Computed values

Within r²SCAN, the (100) surface plane of Rb3BO4 in P2_1/c is found to have a surface energy σ of 0.32 J m⁻².
The (10-1) surface plane of Rb4AsBr3 in P2_1 was studied in r2SCAN+rVV10, where its surface energy σ equals 0.19 J m⁻².
Within r²SCAN, the (10-10) surface plane of Sc2GeN in P6_3/mmc is found to have a surface energy σ of 1.26 J m⁻².
Within r²SCAN, the (110) surface plane of Na8GaAl4HSi6BO26F in P1 is found to have a surface energy σ of 1.01 J m⁻².
Within GGA-PBEsol, the (111) surface plane of LiMgCuAl in F-43m is found to have a surface energy σ of 1.05 J m⁻².
Within r²SCAN, the (211) surface plane of Li3LaN2 in I-42d (remark: perhaps lowered by a distortion) is found to have a surface energy σ of 0.31 J m⁻².
The (100) surface plane of Al2CS in Pna2_1 was studied in r²SCAN, where its surface energy σ equals 1.52 J m⁻².
The (11-23) surface plane of Sc3RhO6 in R-3 was studied in r²SCAN (remark: may be polar), where its surface energy σ equals 1.63 J m⁻².
Within r²SCAN, the (001) surface of RbNaGe2O5 in Pna21 is found to have a surface energy σ of 0.47 J m⁻².
Within r²SCAN, the (21-34) surface plane of Ga5Al3SiO14 in R3 is found to have a surface energy σ of 1.44 J m⁻².
Within r²SCAN, the (211) surface plane of VMn3Co4 in Im-3m is found to have a surface energy σ of 2.85 J m⁻².
Within r²SCAN, the (100) surface plane of tetragonal BaCN2 is found to have a surface energy σ of 0.62 J m⁻².
The (100) surface plane of BiScO4 in P2/c was studied in r²SCAN, where its surface energy σ equals 1.08 J m⁻².
Within r2SCAN+U, the (001) surface of CsLiCu2Si4O12 in C2/m (remark: may be polar) is found to have a surface energy σ of 0.72 J m⁻².
The (113) surface plane of Mn7Ni8Al5 in P4/mmm was studied in r²SCAN, where its surface energy σ equals 1.98 J m⁻².
The (001) surface plane of TlBa2Ga3Te2Se6 in P2/m was studied in r²SCAN, where its surface energy σ equals 0.35 J m⁻².
The (010) surface plane of Y5Ge4 in Cmce was studied in r²SCAN, where its surface energy σ equals 1.25 J m⁻².
The (20-1) surface plane of Hf2Ta4Rh5Ir2Sb7 in C2 was studied in r²SCAN, where its surface energy σ equals 1.67 J m⁻².
The (0001) surface plane of RbSnP in P6_3mc was studied in r²SCAN (remark: may be polar), where its surface energy σ equals 0.40 J m⁻².
The (21-30) surface plane of MgAu2Ga in P6_3/mmc was studied in r²SCAN, where its surface energy σ equals 1.05 J m⁻².
The (01-1) surface plane of Y6HfTcSi8O28 in P1 was studied in r²SCAN, where its surface energy σ equals 1.16 J m⁻².
The (10-1) surface plane of Ti2RuIr2GeSi in Cc was studied in r²SCAN (remark: may be polar), where its surface energy σ equals 2.29 J m⁻².
The (110) surface plane of Ba2SrFe2TiO8 in P4/mmm was studied in r2SCAN+U, where its surface energy σ equals 1.18 J m⁻².
The (11-1) surface plane of Y5NbWO12 in C2 was studied in r²SCAN (remark: may be polar), where its surface energy σ equals 1.34 J m⁻².